First-principles data

LAK on r2SCAN geometries gives an In atom (neighbours O at 2.08, 2.19, 2.21, 2.22 and 2.42 Å; nearest metal Zn at 2.95 Å; 2.14 Å from the defect) with the most spin in its sphere at an O vacancy (charge +1; the missing O was bonded to 1 In and 3 Zn; nearest metals Zn at 1.9 Å, Zn at 2.1 Å, In at 2.1 Å, Zn at 2.5 Å and Ga at 3.3 Å) in non-crystalline InGaZnO4 (remark: a learned potential made the glass; it may ionize in a larger cell; this form is never the stable one in HSE06) a s-orbital spin population in the atom's PAW sphere of 0.078 electrons, a spin-up minus spin-down p occupancy of the atom's PAW sphere of 0.044 electrons and a n_d↑ − n_d↓ in the atom's PAW sphere of 0.004 electrons.